Formula; Space group; Case; Functional; Remark; Result; measured
Ta; Im-3m; -; LAK; -; compression modulus 192 GPa; bulk modulus = 194.2 GPa (298 K, isothermal, ultrasonic)
tetragonal Ga₂AlP₃; I4̄m2; -; PBE+D3(BJ); -; directional harmonic mean hole mass ⟨1/mh*⟩⁻¹ 0.255 m₀; -
B11 ZrAg; P4/nmm; -; PW91+SOC; -; "density of states within about 0.2 eV of the Fermi energy 0.559 states/eV per atom; ⟨vF⟩ 4.998 10⁵ m/s"; -
PtS; P42/mmc; at 4 GPa; r2SCAN meta-GGA; -; "a 3.449 angstrom; unit cell dimension c 6.108 angstrom; crystallographic density Dx 10.38 g/cm³; mean nearest-neighbour distance 2.303 angstrom; shortest Pt–X distance (X in the first shell) 2.303 angstrom; maximum first-shell Pt–neighbour separation r_max 2.303 angstrom"; "PtS (P42/mmc) at ambient pressure: density = 10.04 g/cm³ (300 K); PtS (cooperite, tetragonal, P42/mmc) at ambient pressure: a = 3.47, c = 6.11 Å"
AlAs; -; -0.75% (110) biaxial strain; DFT (PBEsol); -; compression modulus 75 GPa; unstrained AlAs (zincblende, F-43m): bulk modulus = 74.4 GPa
rhombohedral Nb₂Mo₃; R3̄m; -; r2SCAN meta-GGA; -; "density of states within about 0.2 eV of the Fermi energy 0.528 states/eV per atom; VRH shear modulus G 88.52 GPa; Young's modulus E in the Hill approximation 235.6 GPa; stiffness matrix element C11 348.8 GPa; stiffness matrix element C12 162.9 GPa; stiffness matrix element C13 189.9 GPa"; -
CdCl2-type CdBr₂; -; uniaxial strain ∥ [112̄0]: +1.5%; r2SCAN+D3(BJ); doubtful; directional harmonic mean hole mass ⟨1/mh*⟩⁻¹ 1.253 m₀; -
tetragonal TaAl₂; I4/mmm; -; CHGNet 0.3.0 (machine-learned potential); -; volume per atom 16.7 Å^3/atom; -
tetragonal TiCuAl₄; I4/mmm; -; DFT (PBEsol); -; "orientationally averaged ρλ figure of merit 10.77 10⁻¹⁶ Ω m²; ρλ perpendicular to the c-axis 13.87 10⁻¹⁶ Ω m²; product of resistivity and electron mean free path along the c direction 7.439 10⁻¹⁶ Ω m²; Poisson's ratio νH in the Hill approximation 0.273"; -
zinc-blende AlP; -; -1% (001) biaxial strain; r2SCAN meta-GGA; -; volume per atom 20.3 Å^3/atom; -
trigonal SnSi₃; P3m1; -2.4% (0001) biaxial strain; PET-OMat-S (machine-learned potential); -; "strain-induced change in total energy 13.61 meV per atom; average in-plane stress (tensile positive) -3.942 GPa"; -
MoRuSi; F-43m; -; PET-OMAD-S (machine-learned potential); -; ΔEf -0.21 eV/atom; -
tetragonal Lu₂VPO₈; I4̄m2; -; PET-OMAD-S (machine-learned potential); -; "transverse acoustic velocity vT in polycrystalline form 2.826 km/s; Debye temperature from elastic wave velocities 409.7 K"; -
In; I4/mmm; -; rSCAN; -; density of states within about 0.4 eV of the Fermi energy 0.413 states/eV per atom; -
FeSi-type PtAl; -; P = 7.5 GPa; PET-OMAD-S (machine-learned potential); without LO-TO splitting; maximum zone-center phonon frequency (no LO-TO splitting) 363 cm⁻¹; -
O3-NaScO₂; R3̄m; -; DFT (PBEsol); -; compression modulus 111 GPa; -